First-principles data

Task: estimate the EAM (force field) result for TaWAl6 [Cmmm].
Answer: ΔE_mix vs. I4/mmm TaAl3 and I4/mmm WAl3 2.457 meV/atom